Calculations on Nb<sub>3</sub>Fe<sub>20</sub>B<sub>6</sub> (space group Fm-3m, cubic) with r²SCAN yield a net spin moment of 1.48 μB/atom.